Calculated properties

| Compound | Symmetry | Case | Method | Result |
|---|---|---|---|---|
| Al4PAsSb2 | Amm2 | at 1 GPa | hybrid DFT (HSE06) | cell volume per atom 24.9 A^3/atom |
| Ti$_2$WSi$_3$C$_6$ | P3m1 | - | DFT (PBEsol) | formation energy -0.01 eV per atom |